Computed values

GeSi2N4 in Pm
functional: LDA
calculated largest spacing between adjacent energy levels near the Fermi level: 3.471 eV
calculated energy separation between the highest filled and lowest empty states: 3.471 eV

NiFe2Ru (110) in P4/mmm, #123, 8.4 Å thick
functional: LDA
net magnetization: 1.56 Bohr magnetons per atom

SnGeSe2 in Pmc21
functional: MACE-MPA-0 (machine-learned potential)
remark: doubtful: it includes the strain energy of another functional's geometry
enthalpy of formation: -0.33 eV atom⁻¹

Cu3Ni2 in C2/m, #12
functional: MACE-MPA-0 (machine-learned potential)
lowest q = 0 optical phonon frequency ν_opt (minus sign if imaginary): 128.6 1/cm